Calculated properties

- bare Cu(111) surface, reaction HfCl4 → HfCl3* + Cl* at a full inhibitor layer of CF3C2H4SH (bound by CF3C2H4SH → C3H4SF3* + ½ H2; 6.1 per nm²), less one molecule per cell,, in-plane cell area 1.48 nm²: optB88-vdW//r²SCAN+rVV10 (remark: not checked against measurements; the inhibitors move aside, over an unknown barrier; the reference layer relaxed to a lower form) ΔE_rxn (separated reactants → adsorbed products) 1.08 eV